Calculations on a complex of a Si vacancy and vanadium on the Si site in 4H-SiC (on the hexagonal site of Si and the quasi-cubic site of Si, net spin 1 μB at charge 0 and 2 μB at charge -1) with HSE06 hybrid DFT (remark: the same atoms are lower as another defect; the spin is unsure; may be a broken-symmetry spin state; such energies were too low in their lab check) yield a vertical transition energy for radiative electron capture, initial charge state 0 of 1.32 eV, an optical ionization energy (vertical) for electron detrapping from charge -1 of 1.85 eV, a vertical PL energy, valence band hole captured by the defect at q = -1 of 1.29 eV and a vertical photoionization energy for hole emission from charge state 0 of 1.82 eV.